First-principles data

We ran the study of adsorption in BEEF-vdW (on RPBE's structures) on the (010) surface of eta2-CuAl [C2/m] and found that its BEEF-vdW error estimate for E_ads(S) is 0.19 eV.